{"compound": "InGaZnO₄ quenched into the amorphous state at 3 K ps⁻¹", "system": "metal atom (of those within 4 Å) whose 1s level changes most at an O vacancy (charge +2)", "method": "LAK ΔSCF on r2SCAN geometries", "remark": "not checked against measurements; a learned potential made the glass; some sites aren't minima in HSE06; some sites include a lasting rearrangement of the glass", "scatter (1σ) of the core-level Ga 2p binding-energy shift (over 6 sites where that is Ga) [eV]": 0.52}